loss of one O atom from adsorbed HCHO to the Ru(0001) surface, leaving CH<sub>2</sub>* and O*, at a CO precoverage of 9.8 per nm², 1.02 nm² cell / harmonic transition-state theory on optB88-vdW//rev-vdW-DF2 (remark: the same calculation in rev-vdW-DF2 missed its lab check on clean surfaces' barriers; any barrier to entering the layer is left out) / log10 of the reactive sticking coefficient at 300 °C, neglecting site blocking by the layer -4.2